Computed values

* amorphous InGaZnO4, O atom (bonded to 2 In, 1 Ga and 1 Zn; 3.33 Å from the defect) at an O vacancy holding two H (charge 0; as two H on metals; the missing O was bonded to 1 In, 1 Ga and 1 Zn; nearest metals Ga at 1.9 Å, Zn at 2.3 Å, In at 2.5 Å, Ga at 2.8 Å and Ga at 3.1 Å): LAK on r²SCAN geometries (remark: such values missed their lab check; a learned potential made the glass; includes a lasting rearrangement of the glass) ¹⁷O quadrupole coupling constant (C_Q) 0.67 MHz
* amorphous In-Ga-Zn oxide (In:Ga:Zn = 5:1:6), O atom (bonded to 4 Zn; 2.54 Å from the defect) at an O vacancy (charge +2; the missing O was bonded to 2 In and 2 Zn; nearest metals Zn at 2.3 Å, In at 2.4 Å, Zn at 2.5 Å, In at 2.6 Å and Zn at 3.0 Å): HSE06 on r²SCAN geometries (remark: such values missed their lab check; a learned potential made the glass) ¹⁷O quadrupole coupling constant (C_Q) 1.95 MHz
* In-Ga-Zn oxide (amorphous, 1:3:6 metal atomic ratio), O atom (bonded to 1 Ga and 3 Zn; 3.69 Å from the defect) at interstitial H (charge -1; as a hydroxyl; nearest metals Ga at 2.3 Å, Zn at 2.4 Å, Zn at 2.7 Å, Zn at 2.8 Å and In at 3.0 Å): DFT-r2SCAN (remark: such values missed their lab check; a learned potential made the glass; metals trap two of the electrons, and in HSE06 such forms are almost never as stable as charge +1) ¹⁷O quadrupole coupling constant (C_Q) -1.49 MHz, asymmetry parameter η of the electric field gradient tensor 0.52
* In-Ga-Zn oxide (amorphous, 2:2:1 metal atomic ratio), O atom (bonded to 1 In and 2 Ga at 1.85 to 2.11 Å), defect-free, quenched sample 4: DFT-r2SCAN (remark: such values missed their lab check; a learned potential made the glass) ¹⁷O quadrupole coupling constant (C_Q) 3.29 MHz, asymmetry parameter η of the electric field gradient tensor 0.87
* amorphous ternary oxide containing indium and gallium in a mole ratio of 1 to 2, O atom (bonded to 1 In and 2 Ga; 2.92 Å from the defect) at an O vacancy holding one H (charge -1; as H on metal; the missing O was bonded to 4 Ga; nearest metals Ga at 1.7 Å, Ga at 2.0 Å, Ga at 2.2 Å, Ga at 2.2 Å and Ga at 3.3 Å): DFT-r2SCAN (remark: such values missed their lab check; a learned potential made the glass; it may ionize in a larger cell; metals trap two of the electrons, and in HSE06 such forms are almost never as stable as charge +1) ¹⁷O quadrupole coupling constant (C_Q) 5.29 MHz, asymmetry parameter η of the electric field gradient tensor 0.45
* In-Ga-Zn oxide (amorphous, 1:1:2 metal atomic ratio), O atom (bonded to 2 In and 1 Ga; 3.25 Å from the defect) at an O vacancy holding one H (charge +1; as H on metal; the missing O was bonded to 1 In, 1 Ga and 2 Zn; nearest metals In at 2.0 Å, Zn at 2.3 Å, Zn at 2.4 Å, Ga at 2.7 Å and Zn at 3.5 Å): HSE06 on r²SCAN geometries (remark: such values missed their lab check; a learned potential made the glass; includes a lasting rearrangement of the glass) ¹⁷O quadrupole coupling constant (C_Q) -4.07 MHz
* amorphous Ga₂O₃ (a-Ga₂O₃), O atom (bonded to 3 Ga; 2.63 Å from the defect) at an O vacancy holding two H (charge +2; as one H on metal and a hydroxyl; the missing O was bonded to 4 Ga; nearest metals Ga at 1.8 Å, Ga at 2.1 Å, Ga at 2.2 Å, Ga at 2.4 Å and Ga at 3.3 Å): DFT-r2SCAN (remark: such values missed their lab check; a learned potential made the glass) ¹⁷O quadrupole coupling constant (C_Q) 6.16 MHz, asymmetry parameter η of the electric field gradient tensor 0.36
* amorphous In-Ga-Zn oxide (In:Ga:Zn = 2:1:1), O atom (bonded to 2 In and 2 Zn; 2.57 Å from the defect) at an O vacancy holding one H (charge -1; as H on metal; the missing O was bonded to 1 In, 1 Ga and 2 Zn; nearest metals In at 1.8 Å, Zn at 2.0 Å, Zn at 2.3 Å, Ga at 2.7 Å and Ga at 3.5 Å): HSE06 on r²SCAN geometries (remark: such values missed their lab check; a learned potential made the glass; it may ionize in a larger cell; metals trap two of the electrons, and in HSE06 such forms are almost never as stable as charge +1) ¹⁷O quadrupole coupling constant (C_Q) 2.23 MHz
* In-Ga-Zn oxide (amorphous, 5:1:3 metal atomic ratio), O atom (bonded to 2 In and 2 Ga; to 2 In and 1 Ga without the defect; 3.47 Å from the defect) at an O vacancy (charge +2; the missing O was bonded to 1 Ga and 2 Zn; nearest metals Zn at 2.4 Å, Ga at 2.5 Å, Zn at 2.7 Å, Zn at 3.0 Å and Zn at 3.4 Å): HSE06 on r²SCAN geometries (remark: such values missed their lab check; a learned potential made the glass; includes a lasting rearrangement of the glass) ¹⁷O quadrupole coupling constant (C_Q) 1.60 MHz
* amorphous ternary oxide containing indium and zinc in a mole ratio of 1 to 3, O atom (bonded to 3 In and 1 Zn; to 3 In and 2 Zn without the defect; 2.66 Å from the defect) at an O vacancy holding one H (charge +1; as H on metal; the missing O was bonded to 3 In and 1 Zn; nearest metals Zn at 2.0 Å, In at 2.1 Å, In at 2.2 Å, In at 2.7 Å and Zn at 2.8 Å): HSE06 on r²SCAN geometries (remark: such values missed their lab check; a learned potential made the glass) ¹⁷O quadrupole coupling constant (C_Q) 5.87 MHz
* amorphous In₂O₃ (a-In₂O₃), O atom (bonded to 4 In; 3.85 Å from the defect) at interstitial H (charge +1; as a hydroxyl; nearest metals In at 2.9 Å, In at 2.9 Å, In at 2.9 Å, In at 3.1 Å and In at 3.1 Å): LAK on r²SCAN geometries (remark: such values missed their lab check; a learned potential made the glass) ¹⁷O quadrupole coupling constant (C_Q) 1.85 MHz
* amorphous ternary oxide containing indium and zinc in a mole ratio of 1 to 5, O atom (bonded to 1 In and 3 Zn at 1.94 to 2.14 Å), defect-free, quenched sample 2: DFT-r2SCAN (remark: such values missed their lab check; a learned potential made the glass) ¹⁷O quadrupole coupling constant (C_Q) 1.57 MHz, asymmetry parameter η of the electric field gradient tensor 0.27
* amorphous In-Ga-Zn oxide (In:Ga:Zn = 1:2:1), O atom (bonded to 1 In, 1 Ga and 1 Zn; 2.87 Å from the defect) at an O vacancy (charge 0; the missing O was bonded to 3 Ga; nearest metals Ga at 1.6 Å, Ga at 1.6 Å, Ga at 2.4 Å, Ga at 3.2 Å and Zn at 3.4 Å): LAK on r²SCAN geometries (remark: such values missed their lab check; a learned potential made the glass) ¹⁷O quadrupole coupling constant (C_Q) 4.42 MHz
* amorphous ternary oxide containing indium and gallium in a mole ratio of 1 to 1, O atom (neighbours In at 2.10 Å (which has 5 O), In at 2.22 Å (6 O), In at 2.30 Å (5 O), In at 2.35 Å (6 O); 2.99 Å from the defect) at an O vacancy holding one H (charge +1; as H on metal; the missing O was bonded to 2 In and 1 Ga; nearest metals In at 1.8 Å, In at 2.0 Å, Ga at 2.8 Å, In at 3.6 Å and Ga at 3.7 Å): DFT-r2SCAN (remark: such values missed their lab check; a learned potential made the glass; includes a lasting rearrangement of the glass) ¹⁷O quadrupole coupling constant (C_Q) 1.75 MHz, asymmetry parameter η of the electric field gradient tensor 0.70
* amorphous ternary oxide containing indium and zinc in a mole ratio of 5 to 1, O atom (bonded to 3 In and 1 Zn at 2.03 to 2.22 Å), defect-free, quenched sample 1: DFT-r2SCAN (remark: such values missed their lab check; a learned potential made the glass) ¹⁷O quadrupole coupling constant (C_Q) 1.51 MHz, asymmetry parameter η of the electric field gradient tensor 0.42
* In-Ga-Zn oxide (amorphous, 3:1:2 metal atomic ratio), O atom (bonded to 3 In; to 3 In and 1 Zn without the defect; 3.56 Å from the defect) at interstitial H (charge +1; as a hydroxyl; nearest metals Zn at 2.2 Å, Ga at 2.5 Å, In at 2.6 Å, In at 2.9 Å and In at 2.9 Å): LAK on r²SCAN geometries (remark: such values missed their lab check; a learned potential made the glass) ¹⁷O quadrupole coupling constant (C_Q) 3.62 MHz
* amorphous ternary oxide containing indium and zinc in a mole ratio of 1 to 1, O atom (bonded to 2 In and 2 Zn; 3.93 Å from the defect) at interstitial H (charge -1; as H on metal; nearest metals In at 1.8 Å, Zn at 1.9 Å, In at 2.5 Å, In at 2.8 Å and Zn at 2.8 Å): HSE06 on r²SCAN geometries (remark: such values missed their lab check; a learned potential made the glass; usually not the lowest form at this charge) ¹⁷O quadrupole coupling constant (C_Q) -1.61 MHz
* amorphous ternary oxide containing gallium and zinc in a mole ratio of 1 to 2, O atom (bonded to 1 Ga and 2 Zn at 1.84 to 1.99 Å), defect-free, quenched sample 1: LAK on r²SCAN geometries (remark: such values missed their lab check; a learned potential made the glass) ¹⁷O quadrupole coupling constant (C_Q) 3.20 MHz
* amorphous In-Ga-Zn oxide (In:Ga:Zn = 4:1:1), O atom (bonded to 1 In, 1 Ga and 1 Zn; 3.79 Å from the defect) at an O vacancy holding one H (charge +1; as H on metal; the missing O was bonded to 4 In; nearest metals In at 2.0 Å, In at 2.1 Å, In at 2.2 Å, In at 2.8 Å and In at 3.7 Å): DFT-r2SCAN (remark: such values missed their lab check; a learned potential made the glass) ¹⁷O quadrupole coupling constant (C_Q) 4.48 MHz, asymmetry parameter η of the electric field gradient tensor 0.46
* amorphous ternary oxide containing indium and gallium in a mole ratio of 3 to 1, O atom (bonded to 3 In at 2.07 to 2.11 Å), defect-free, quenched sample 4: DFT-r2SCAN (remark: such values missed their lab check; a learned potential made the glass) ¹⁷O quadrupole coupling constant (C_Q) 5.38 MHz, asymmetry parameter η of the electric field gradient tensor 0.25
* amorphous In-Ga-Zn oxide (In:Ga:Zn = 1:1:4), O atom (bonded to 2 Ga and 2 Zn; 3.17 Å from the defect) at an O vacancy (charge 0; the missing O was bonded to 1 In, 1 Ga and 2 Zn; nearest metals Ga at 1.6 Å, Zn at 1.7 Å, In at 2.4 Å, Zn at 2.6 Å and Zn at 3.3 Å): LAK on r²SCAN geometries (remark: such values missed their lab check; a learned potential made the glass) ¹⁷O quadrupole coupling constant (C_Q) 2.63 MHz